Simulation summary

At the a mean-field microkinetic model on optB88-vdW//rev-vdW-DF2 (worse than guessing on published processes) level, thermal ALD of CoSi2 on Si-terminated CoSi2(111) from CoCp(CO)2, then SiH4, then H2 (doses: 10 Pa for 2 s then 100 Pa for 10 s then 100 Pa for 10 s, with 5 s purges) (remark: this model missed its lab check; growth from the precursor alone may be false; the model has no sink for the precursor's carbon, so any that stays limits growth; self-limited growth, with solid C favoured) shows a net Co growth per cycle at 200 °C of 0.90 atoms/nm², a net Si growth per cycle at 200 °C of 1.8 atoms/nm², a net Co growth per cycle at 300 °C of 1.8 atoms/nm² and a net Si growth per cycle at 300 °C of 3.6 atoms/nm².

According to a mean-field microkinetic model on rev-vdW-DF2 (worse than guessing on published processes), thermal ALD of CoSi on Co/Si-terminated CoSi(100) from Co(CH2CHCH2)(CO)3, then SiH2Cl2 (doses: 10 Pa for 2 s then 100 Pa for 10 s, with 5 s purges) (remark: this model missed its lab check; growth from the precursor alone may be false; the model has no sink for the precursor's carbon, so any that stays limits growth; some by-products' volatility is assumed; self-limited growth, off the film's composition, with solid C favoured) has a net Co growth per cycle at 200 °C of 5.1 atoms/nm², a net Si growth per cycle at 200 °C of 10 atoms/nm², a net Co growth per cycle at 300 °C of 6.3 atoms/nm² and a net Si growth per cycle at 300 °C of 13 atoms/nm².